When an O atom (neighbours Ga at 1.83 Å (which has 4 O), Zn at 2.06 Å (4 O), In at 2.07 Å (5 O); 3.84 Å from the defect) at an O vacancy holding one H (charge -1; as H on metal; the missing O was bonded to 3 In; nearest metals In at 1.9 Å, In at 2.2 Å, In at 2.2 Å, Zn at 3.5 Å and Zn at 3.5 Å) in amorphous indium gallium zinc oxide with an atomic ratio of In:Ga:Zn = 3:1:2 is calculated with DFT-r2SCAN (remark: such values missed their lab check; a learned potential made the glass; it may ionize in a larger cell; metals trap two of the electrons, and in HSE06 such forms are almost never as stable as charge +1; includes a lasting rearrangement of the glass), the ¹⁷O quadrupolar coupling constant C_Q is 4.15 MHz and the asymmetry parameter η of the electric field gradient tensor is 0.49.
When an O atom (neighbours Zn at 1.96 Å (which has 4 O), In at 2.11 Å (5 O), In at 2.15 Å (4 O), In at 2.40 Å (5 O); 2.64 Å from the defect) at an O vacancy holding two H (charge 0; as two H on metals; the missing O was bonded to 3 In and 1 Zn; nearest metals In at 2.2 Å, Zn at 2.2 Å, In at 2.3 Å, In at 2.5 Å and Ga at 3.2 Å) in amorphous indium gallium zinc oxide with an atomic ratio of In:Ga:Zn = 4:1:1 is calculated with HSE06 on r²SCAN geometries (remark: such values missed their lab check; a learned potential made the glass), the ¹⁷O quadrupolar coupling constant C_Q is 2.72 MHz and the asymmetry parameter η of the electric field gradient tensor is 0.65.
When an O atom (bonded to 3 Ga; 2.52 Å from the defect) at an O vacancy holding one H (charge -1; as H on metal; the missing O was bonded to 3 Ga; nearest metals Ga at 1.9 Å, Ga at 2.0 Å, Ga at 2.5 Å, Ga at 2.9 Å and Zn at 3.0 Å) in a-GaZnO (Ga:Zn = 5:1) is calculated with DFT-r2SCAN (remark: such values missed their lab check; a learned potential made the glass; metals trap two of the electrons; includes a lasting rearrangement of the glass), the ¹⁷O quadrupolar coupling constant C_Q is 5.69 MHz and the asymmetry parameter η of the electric field gradient tensor is 0.44.
We ran HSE06 on r²SCAN geometries on an O atom (bonded to 1 In and 2 Ga; to 2 In and 2 Ga without the defect; 3.75 Å from the defect) at an O vacancy holding one H (charge +1; as H on metal; the missing O was bonded to 1 In and 2 Ga; nearest metals Ga at 1.8 Å, In at 2.3 Å, Ga at 3.0 Å, Ga at 3.6 Å and Ga at 3.7 Å) in a-InGaO (In:Ga = 1:5) (remark: such values missed their lab check; a learned potential made the glass; includes a lasting rearrangement of the glass) and found that its ¹⁷O quadrupolar coupling constant C_Q is 5.00 MHz.